First-principles data

compound, space group, theory, net spin moment [μB per atom]
Li₅CrO₄, P2/m, r2SCAN+U, 0.0
MgCo₄As₂, P4₂/mnm, DFT-r2SCAN, 0.7